DFT results

HSE06-D3//r2SCAN+rVV10 predicts that H2O adsorbate on the (101) surface of α-cristobalite SiO2 bearing 2.4 Me3SiO– and 2.4 OH groups per nm² (non-dissociative adsorption, θ = 0.61 nm⁻²) (remark: not checked against measurements; one of several forms of this termination) has an energy of adsorption, negative when adsorption is favorable of -0.74 eV.